CaHgO2 (R-3m) by r²SCAN -> hole mass in the heaviest direction 2.39 mₑ, density-of-states mass of the holes 2.79 mₑ, holes' distance to the next band at their edge 0.00 eV, holes' least distance to the next band, among the states near their edge 0.00 eV, ratio of the heavier carrier's mean mass to the lighter one's 2.35, mean mass of the heavier carrier 1.54 mₑ